{"formula": "monoclinic AgAu5Sb6", "sg": "C2/m, #12", "xc": "r²SCAN", "5p orbital population per Sb atom (occupied states)": 3.4, "normalized first moment of the occupied Sb 5p projected density of states about E_F [eV]": -3.36}
{"formula": "Bi24B2O39", "sg": "P1", "xc": "r²SCAN", "2p orbital population per O atom (occupied states)": 5.0, "centroid of the occupied O 2p PDOS (E_VBM = 0) [eV]": -2.56}
{"formula": "YbAu", "sg": "Pm-3m", "xc": "r²SCAN", "5d orbital population per Yb atom (occupied states)": 1.9, "normalized first moment of the occupied Yb 5d projected density of states about E_F [eV]": -3.11, "4f orbital population per Yb atom (occupied states)": 13.7, "normalized first moment of the occupied Yb 4f projected density of states about E_F [eV]": -0.35, "5d orbital population per Au atom (occupied states)": 9.6, "normalized first moment of the occupied Au 5d projected density of states about E_F [eV]": -4.96}
{"formula": "tetragonal Sr5InSi2", "sg": "I4/mcm, #140", "xc": "r²SCAN", "5s orbital population per In atom (occupied states)": 1.7, "normalized first moment of the occupied In 5s projected density of states about E_F [eV]": -5.03, "5p orbital population per In atom (occupied states)": 3.4, "normalized first moment of the occupied In 5p projected density of states about E_F [eV]": -0.80, "3p orbital population per Si atom (occupied states)": 4.0, "normalized first moment of the occupied Si 3p projected density of states about E_F [eV]": -1.46}